Simulation summary

HISS gives rhombohedral Lu2PbI2 in No. 166 (biaxially strained by -1.5% in the (0001) plane) a calculated smallest valence-to-conduction band gap at the same k-point of 1.171 eV.
PET-OMat-S (machine-learned potential) gives tetragonal MgGeN2 in No. 122 an average volume per atom of 12.1 Å³/atom.
r2SCAN-L predicts that MnRhPtZn in F-43m has a calculated bandgap energy of 0.00 eV.
SOGGA11-X predicts that hexagonal ordered Ge0.25Si0.75 in No. 187 (-3% (0001) biaxial strain, out-of-plane dimension fixed) has a calculated smallest valence-to-conduction band gap at the same k-point of 3.631 eV.
PBEsol predicts that trigonal La2CN2O2 in No. 164 (remark: doubtful) has a conduction-band effective mass of 1.35 mₑ.
QSGW predicts that zinc-blende BeS in No. 216 (biaxially strained by -1% in the (110) plane) has a calculated smallest valence-to-conduction band gap at the same k-point of 7.804 eV.
r2SCAN+D3(BJ)-ATM predicts that Y2ZnGeO6 in R3 (remark: without LO-TO splitting) has a highest Γ-point phonon frequency of 701 cm-1.
PBEsol gives tetragonal CaAg2S2 in No. 141 a G_VRH of 19.86 GPa, a VRH Young's modulus of 52.75 GPa, a stiffness matrix element C11 of 74.80 GPa, a stiffness matrix element C12 of 22.06 GPa and a stiffness matrix element C13 of 40.44 GPa.